Simulation summary

formula	symmetry	case	method	remark	result
W3MoO12	Pmm2	-	r²SCAN	doubtful	reciprocal of the direction-averaged inverse hole effective mass 1.612 m_0
Sr2Ba2Mg2P2BiSb	Cm	-	r²SCAN	-	reciprocal of the direction-averaged inverse hole effective mass 0.383 m_0
Pb2HgS2Cl2	C2/m	under biaxial strain of +3% in the (001) plane	PBEsol	doubtful: it relaxed to a cell whose proportions differ from the given one's by over 8%	reciprocal of the direction-averaged inverse hole effective mass 1.512 m_0; strain energy E_s 9.232 meV atom⁻¹; mean biaxial stress (tension positive) 1.745 GPa
ZrGa2F8	C2/m	cell parameters taken from TiGa2F8	r²SCAN	-	reciprocal of the direction-averaged inverse hole effective mass 2.070 m_0